DFT results

With LDA, we obtain for Se4SnW (Pmn2_1, #31) (at 4 GPa) a computed band gap of 0.00 eV.
Calculations on ordered Sc0.75Al0.25N (C2/m, #12) ((001)-plane biaxial strain: -2.4%) with PET-OMat-S (machine-learned potential) yield a lowest optical phonon at the zone centre (negative if imaginary) of 136.4 cm⁻¹.
Calculations on GeNbSiTi (Pmmm, #47) with PBEsol yield a volume of 15.5 Å³ per atom.
Calculations on ordered Sn0.25Ge0.25Si0.5O2 (P2/m, #10) ((001)-plane biaxial strain: +0.75%) with PBEsol yield a hole mass (harmonic mean over directions) of 1.316 m_e, an energy relative to the unstrained cell of 1.215 meV/atom and a mean in-plane stress, positive in tension of 2.987 GPa.
Calculations on GaISb (P-3m1, #164) with rev-vdW-DF2 yield a density of states within about 0.2 eV of the Fermi level of 0.382 states/eV per atom.
Calculations on Gd2LaRu8C6 (Fmmm) with PBE+U yield a largest spin moment on one atom of 6.930 μB.
With PET-OMat-S (machine-learned potential), we obtain for AgAl5Ti2 (P2, #3) a bulk modulus of 96 GPa.
With PBEsol, we obtain for ordered AlP0.25As0.5Sb0.25 (R3m, #160) (uniaxially strained by -0.5% along [0001]) an energy relative to the unstrained cell of 0.235 meV/atom and a uniaxial stress, positive in tension of -0.601 GPa.
With PBEsol, we obtain for Ag6Cl8Mg (Fm-3m, #225) (+1.6% (110) biaxial strain, out-of-plane dimension fixed) a computed band gap of 0.96 eV.
Calculations on NbSi4TiV2 (Pmmm, #47) with r²SCAN yield a computed band gap of 0.00 eV.
With PBEsol, we obtain for NiAs-type manganese monoselenide (uniaxially strained by +0.5% along [1-100]) a net moment of 0.00 μB per atom.
With PBE, we obtain for BiCdGeP (R3m, #160) a mean Fermi velocity of 8.429 10⁵ m/s.